{"compound": "V_O near the SiO2/Si0.75Ge0.25(110) interface, Si0.75Ge0.25 strained to Si", "system": "0.1 Å into the Si0.75Ge0.25 from interface 1, total charge 0, reaction: Si-Si + H2 → Si-H + H-Si", "method": "RPBE", "remark": "one path at one site in one model; not checked against measurements", "Ea (forward) [eV]": 2.22, "ETS − EFS [eV]": 2.33, "reaction energy ΔEr (EFS − EIS) [eV]": -0.11}
{"compound": "an O vacancy near the interface of SiO2 on 4H-SiC(11-20)", "system": "0.0 Å into the amorphous SiO2 from interface 1, total charge +1, reaction: Si-H-Si → Si-Si + H on a nearby anion", "method": "r2SCAN meta-GGA", "remark": "one path at one site in one model; not checked against measurements", "Ea (forward) [eV]": 1.73, "ETS − EFS [eV]": 1.69, "reaction energy ΔEr (EFS − EIS) [eV]": 0.04}
{"compound": "a Si dangling bond (backed by three O) near the interface of SiO2 on Si0.5Ge0.5(001) strained to Si", "system": "3.6 Å into the amorphous SiO2 from interface 2, total charge 0, reaction: Si-H + H′2 → Si-H′ + HH′", "method": "RPBE", "remark": "one path at one site in one model; an end point may not be fully relaxed; the same calculation in HSE06 missed its lab check", "Ea (forward) [eV]": 2.18}
{"compound": "dangling bond of Si3≡C• type near the Al2O3/4H-SiC(0001) interface", "system": "0.9 Å into the 4H-SiC from interface 2, the C face, (000-1), of 4H-SiC against Al2O3, total charge 0, reaction: C-H → bare C + H on a nearby anion", "method": "HISS", "remark": "one path at one site in one model; a higher saddle may be missing; the same calculation in HSE06 missed its lab check", "Ea (forward) [eV]": 4.15, "ETS − EFS [eV]": 0.87}
{"compound": "O vacancy close to the interface of a HfO2/SiO2 gate stack on Si0.75Ge0.25(001) biaxially strained to match Si", "system": "1.2 Å into the amorphous SiO2 from interface 1, the upper (001) face of Si0.75Ge0.25 against SiO2, total charge 0, reaction: Si-Si + HF → Si-F + H-Si", "method": "RPBE", "remark": "one path at one site in one model; may include a change elsewhere in the stack; not checked against measurements", "Ea (forward) [eV]": 1.19, "ETS − EFS [eV]": 2.55, "reaction energy ΔEr (EFS − EIS) [eV]": -1.36}
{"compound": "Ga3≡N• dangling bond near the HfO2/GaN(0001) interface", "system": "1.2 Å into the GaN from interface 2, the N face, (000-1), of GaN against HfO2, total charge 0, reaction: N• + H2 → N-H + H", "method": "LC-ωPBE", "remark": "one path at one site in one model; the released atom ends up bonded, not free; not checked against measurements", "Ea (forward) [eV]": 0.34}
{"compound": "near-interface Si-O bond (regular, non-defective) in the SiO2/Ge(001) stack", "system": "1.8 Å into the amorphous SiO2 from interface 1, total charge 0, reaction: Si-O + H2 → Si-H + H-O", "method": "HISS", "remark": "one path at one site in one model; may include a change elsewhere in the stack; not checked against measurements", "Ea (forward) [eV]": 2.52, "ETS − EFS [eV]": 1.42, "reaction energy ΔEr (EFS − EIS) [eV]": 1.10}
{"compound": "Ga dangling bond backed by two As atoms and one O atom near the Al2O3 interface with the cation-terminated (001) face of In0.5Ga0.5As", "system": "0.5 Å into the In0.5Ga0.5As from interface 1, the upper cation-terminated (001) face of In0.5Ga0.5As against Al2O3, total charge 0, reaction: Ga• + HF → Ga-F + H", "method": "HISS", "remark": "one path at one site in one model; the released atom ends up bonded, not free; an end point may not be fully relaxed; more than one step, with one saddle converged; the path dips below its start; the reactants have a lower arrangement; not checked against measurements", "Ea (forward) [eV]": 0.75}
{"compound": "an O vacancy near the interface of SiO2 on the polar faces of GaN", "system": "1.1 Å into the amorphous SiO2 from interface 2, the N face, (000-1), of GaN against SiO2, total charge 0, reaction: Si-Si + H2 → Si-H + H-Si", "method": "RPBE", "remark": "one path at one site in one model; not checked against measurements", "Ea (forward) [eV]": 2.55, "ETS − EFS [eV]": 1.60, "reaction energy ΔEr (EFS − EIS) [eV]": 0.95}
{"compound": "Si-O• centre near the interface of SiO2 on Si(001), model 3", "system": "5.3 Å into the amorphous SiO2 from interface 1, total charge 0, reaction: O-H + H′2 → O-H′ + HH′", "method": "HSE06 hybrid DFT", "remark": "one path at one site in one model; this method missed its lab check", "Ea (forward) [eV]": 2.81}
{"compound": "O vacancy close to the o-Hf0.5Zr0.5O2(100)/a-SiO2 heterointerface", "system": "1.8 Å into the amorphous SiO2 from interface 1, total charge 0, reaction: Si-Si + HF → Si-F + H-Si", "method": "HISS", "remark": "one path at one site in one model; an end point may not be fully relaxed; may include a change elsewhere in the stack; not checked against measurements", "Ea (forward) [eV]": 1.81}
{"compound": "near-interface Ge dangling bond backed by three O, GeO2 on Ge(001)", "system": "3.7 Å into the amorphous GeO2 from interface 2, total charge 0, reaction: Ge• + HF → Ge-F + H", "method": "r2SCAN meta-GGA", "remark": "one path at one site in one model; not checked against measurements", "Ea (forward) [eV]": 1.67, "ETS − EFS [eV]": 0.38, "reaction energy ΔEr (EFS − EIS) [eV]": 1.29}